compound, symmetry, case, theory, remark, result
Zr2InN, R-3m, "(11-20) surface, 8.1 Å film", HSE06 hybrid DFT, -, calculated band gap 0.00 eV
HfTaSi, P4/nmm, "(100) surface, 11.3 Å film", HISS, -, calculated band gap 0.00 eV
intermetallic Ca₃Pt₈In, "R3m, no. 160", "cadmium on the indium site (Cd_In), 1-in-4 replacement", r2SCAN meta-GGA, -, "near-Fermi-level density of states (DOS, window half-width ≈ 0.4 eV) 0.450 states/eV per atom"
intermetallic YAg₂Al, "Fm3̄m, no. 225", -, LDA (VWN), -, "near-Fermi-level density of states (DOS, window half-width ≈ 0.2 eV) 0.383 states/eV per atom; average band velocity magnitude at E_F 6.668 10⁵ m/s"
Nb₃WSeTe₇, "Cm, no. 8", "tantalum on the niobium site (Ta_Nb) (site 2 of 3), 1-in-9 replacement", optB88-vdW, -, "near-Fermi-level density of states (DOS, window half-width ≈ 0.4 eV) 0.644 states/eV per atom"
intermetallic MoGa₃, "P4₂/mnm, no. 136", "zinc on the gallium site (Zn_Ga) (3-fold site), 1-in-24 replacement", DFT (PBEsol), -, substitutional energy 0.79 eV
Zr₂Br₃ClI₄, "P1, no. 1", -, r2SCAN+D3(BJ), -, mean atomic volume 36.4 Å^3/atom
TiSn₂PtSe₈ (titanium tin platinum selenide), "P2/m, no. 10", "neutral selenium vacancy (V_Se) (next to 1 Sn and 2 Ti), 24-atom cell, chemical potentials of the pure elements", rVV10, -, E_form 1.15 eV
intermetallic Ag₅Cu₄, "Fmmm, no. 69", "(010) face, t_film = 6.1 Å", HSE06 hybrid DFT, doubtful, "near-Fermi-level density of states (DOS, window half-width ≈ 0.2 eV) 0.328 states/eV per atom"
ZnInSn, F-43m, "(110) surface, 18.6 Å film", SCAN+rVV10, -, "near-Fermi-level density of states (DOS, window half-width ≈ 0.2 eV) 0.438 states/eV per atom"
purple gold (AuAl₂), -, "(311) face, t_film = 9.1 Å", PBEsol+D3, -, work function Φ 4.55 eV
intermetallic SrMg₉Pd₃, "P1̄, no. 2", -, mBEEF, -, "near-Fermi-level density of states (DOS, window half-width ≈ 0.4 eV) 0.427 states/eV per atom"
Zn₂Cr₃GaSe₈ (zinc chromium gallium selenide), "R3̄m, no. 166", "neutral interstitial gallium (Gaᵢ), supercell of 28 atoms", vdW-DF2, "not the ground state; doubtful: the moment doesn't fit the electron count, so bands are partly filled on this k-mesh", total spin moment per cell 16.82 μ_B; largest on-site spin moment 2.781 μ_B
SiSn, "I4̄, no. 82", "cobalt on the silicon site (Co_Si) (next to 4 Si), 1-in-15 replacement", PET-OMat-S+D3(BJ) (machine-learned potential), -, substitutional energy 1.07 eV
intermetallic ScPd₁₄Zn, "P4/mmm, no. 123", -, r2SCAN meta-GGA, -, formation enthalpy -0.32 eV per atom
intermetallic TiCu₂, "Fd3̄m, no. 227", "scandium on the titanium site (Sc_Ti), 1-in-8 replacement", HSE06 hybrid DFT, -, "near-Fermi-level density of states (DOS, window half-width ≈ 0.4 eV) 0.478 states/eV per atom; spin polarization P close to the Fermi level 0.28 %; total spin moment per cell 17.53 μ_B; largest on-site spin moment 1.708 μ_B"
intermetallic ScRh₄Ga₃, "Pmmm, no. 47", -, r2SCAN+rVV10+SOC, -, "near-Fermi-level density of states (DOS, window half-width ≈ 0.4 eV) 0.288 states/eV per atom"
Ta2Ni3, P4/nmm, "(100) surface, 4.7 Å film", HSE06 hybrid DFT, -, work function Φ 4.22 eV
intermetallic Ir₅Al, "Cmmm, no. 65", "silver on the iridium site (Ag_Ir) (site 1 of 3), 1-in-30 replacement", HSE06 hybrid DFT, -, substitutional energy 1.54 eV
intermetallic CoCu₄, -, "slab model of the (0001) surface, t_film ≈ 10 Å, surface ∥ parent {111}_cubic, outermost Cu → Ag", WC, -, "near-Fermi-level density of states (DOS, window half-width ≈ 0.2 eV) 0.551 states/eV per atom; spin polarization P close to the Fermi level -44.37 %; largest on-site spin moment 1.654 μ_B"
intermetallic ScGaAl, "Pnma, no. 62", "(001) face, t_film = 7.9 Å", DFT (PBEsol), -, surface formation energy 1.48 J/m²
Al4TeSeS2, Cm, -, DFT-LDA, -, effective mass of electrons 0.40 m₀
intermetallic Ru₂PtNiAl₄, "P4mm, no. 99", -, DFT-LDA, -, calculated band gap 0.00 eV
intermetallic Ti₄VBi₂, "I4/mcm, no. 140", "(101) face, t_film = 11.4 Å", DFT (PBEsol), -, surface formation energy 1.60 J/m²
InGa2Al2P5, I-4m2, "(100) surface, 5.9 Å film", HSE06 hybrid DFT, -, calculated lowest direct band-gap energy E_dir 1.239 eV
intermetallic HfAg, -, "slab model of the (001) surface, thickness ~13 Å, Ta replacing the outermost Hf atoms", PBEsol+SOC, -, calculated band gap 0.00 eV
intermetallic FeCo₂Ni₄, "R3m, no. 160", "(112̄0) face, t_film = 3.7 Å", DFT (PBEsol), -, "near-Fermi-level density of states (DOS, window half-width ≈ 0.2 eV) 1.351 states/eV per atom; spin polarization P close to the Fermi level -76.70 %; largest on-site spin moment 2.921 μ_B"
intermetallic Ti₂CoAl₂, "I4mm, no. 107", "neutral aluminum vacancy (V_Al) (4-fold site), supercell of 25 atoms", DFT-LDA, -, "near-Fermi-level density of states (DOS, window half-width ≈ 0.4 eV) 0.892 states/eV per atom"
ZrTiPdIn, P4mm, "(110) surface, 10.6 Å film", MGGAC, -, "near-Fermi-level density of states (DOS, window half-width ≈ 0.2 eV) 0.868 states/eV per atom"
CuFe4NiO8, C2/m, -, r2SCAN+rVV10, doubtful, largest on-site spin moment 4.092 μ_B
Fe16IrAu, C2/m, -, HSE06 hybrid DFT, doubtful: it includes the strain energy of another functional's geometry, formation enthalpy 0.00 eV per atom
PbSnSe₂ (lead tin selenide), "R3̄m, no. 166", "(112̄0) face, t_film = 10.6 Å", DFT-LDA, doubtful: it includes the strain energy of another functional's geometry, surface formation energy 0.56 J/m²